DFT results

NF₃ on clean α-Al₂O₃(0001), coverage 0.73 per nm², reacted: split into NO (with O from the surface, unbound) and 3 × F (on Al), 3 F-N bonds opened / r2SCAN+rVV10 (remark: not checked against measurements; other products may be lower) / reactive adsorption energy from the gas (negative if exothermic): -6.69 eV
HF adsorbed on chlorinated m-HfO₂(1̄11) (2.3 nm⁻² terminal Cl, 6.9 nm⁻² bridging Cl), coverage 0.76 per nm², reacted: split into F (on Hf) and H (on Cl), 1 F-H bond opened / HSE06-D3//r2SCAN+rVV10 (remark: not checked against measurements; other products may be lower) / reactive adsorption energy from the gas (negative if exothermic): -0.60 eV
CF₂ on a-SiO₂ with 2.1 Me3SiO and 2.1 OH per nm², coverage 0.69 per nm², reacted: CHF2 (with H from the surface, on C) / ωB97M-V//r2SCAN+rVV10 (remark: not checked against measurements; one small patch, and a learned potential made the glass; the surface is metastable, as it has a lower form; other products may be lower) / reactive adsorption energy from the gas (negative if exothermic): -2.69 eV
H₂O₂ on the bare p(2×2)-reconstructed Si(100) surface with buckled dimers, coverage 0.85 per nm², reacted: split into 2 × OH (on Si), 1 O-O bond opened / r2SCAN+rVV10 (remark: this method missed its lab check; other products may be lower) / reactive adsorption energy from the gas (negative if exothermic): -6.98 eV